Be2Zn3S2Te3 (space group R3m) by r²SCAN -> CBM effective mass 0.24 m_0